DFT-r2SCAN run on pyrochlore samarium zirconate, (110) surface plane, on: anion finished: ΔE_H* (anion site) = -1.23 eV
r²SCAN+U with 4 eV on V run on Li2V3Si3O10 [C2/c], (10-1) surface, on: anion, u: V 4 finished: ΔE_H* (anion site) = 0.96 eV
r²SCAN+U run on alpha-vanadium pentoxide [Pmmn], (001) surface plane finished: ΔE_H* (anion site) = -0.64 eV
r²SCAN+U run on aluminum vanadium oxide AlV3O9 [C2/c], (100) surface plane finished: ΔE_H* (anion site) = -0.78 eV
r²SCAN+U run on LiFeGe2O6 [C2/c], (110) surface plane finished: ΔE_H* (anion site) = -0.68 eV
DFT-r2SCAN run on Ca3V2O8 (calcium orthovanadate) [C2/m], (201) surface plane finished: ΔE_H* (anion site) = 0.25 eV
DFT-r2SCAN run on LiNdTi2O6 [Pmc21], (010) surface finished: ΔE_H* (anion site) = 0.46 eV
r²SCAN+U run on FeO (iron(II) oxide) [C2/c], (10-1) surface plane finished: ΔE_H* (anion site) = 1.37 eV
r²SCAN+U run on inverse spinel nickel gallate [Imma], (001) surface plane finished: ΔE_H* (anion site) = 0.28 eV
r²SCAN+U with 0 eV on W run on Mn3WO6 [R-3], (11-20) surface, on: anion, u: W 0 finished: ΔE_H* (anion site) = 0.15 eV
r²SCAN+U run on calcium manganese oxide Ca2Mn3O8 [C2/m], (31-1) surface plane finished: ΔE_H* (anion site) = -1.63 eV
r²SCAN+U run on Y2MoO5 [Pnma], (001) surface finished: ΔE_H* (anion site) = -0.87 eV
r²SCAN+U run on MgCoGe2O6 [C2/c], (010) surface finished: ΔE_H* (anion site) = 0.77 eV
r²SCAN+U run on titanium niobium oxide TiNb3O6 [R-3], (10-11) surface plane finished: ΔE_H* (anion site) = -0.06 eV
r²SCAN+U run on calcium vanadium oxide CaV4O8 [Cm], (010) surface plane finished: ΔE_H* (anion site) = -0.41 eV
DFT-r2SCAN run on erbium tantalum oxide ErTa3O9 [P21/m], (10-2) surface plane finished: ΔE_H* (anion site) = 0.79 eV
DFT-r2SCAN run on Rb2TiAs2O8 [Pnma], (100) surface, on: anion finished: ΔE_H* (anion site) = 0.21 eV
r²SCAN+U run on Mg3V2O8 (magnesium orthovanadate) [Cmce], (110) surface plane finished: ΔE_H* (anion site) = -0.16 eV
r²SCAN+U run on Magnéli phase Ti7O13, (103) surface plane finished: ΔE_H* (anion site) = -0.02 eV
r²SCAN+U run on calcium chromium tungsten oxide Ca2CrWO6 [P21/c], (010) surface plane, on: anion finished: ΔE_H* (anion site) = 0.06 eV
r²SCAN+U run on lithium nickel manganese oxide Li2Ni3MnO6 [C2], (131) surface plane finished: ΔE_H* (anion site) = -1.46 eV
r²SCAN+U run on γ-cobalt metavanadate [P-1], (100) surface plane, on: anion finished: ΔE_H* (anion site) = -0.84 eV
DFT-r2SCAN run on samarium manganese oxide Sm2Mn2O7 [Fd-3m], (211) surface plane finished: ΔE_H* (anion site) = -2.51 eV
r²SCAN+U with 0 eV on Mo run on yttrium molybdenum oxide YMoO3 [Pnma], (100) surface plane, on: anion, u: Mo 0 finished: ΔE_H* (anion site) = 0.08 eV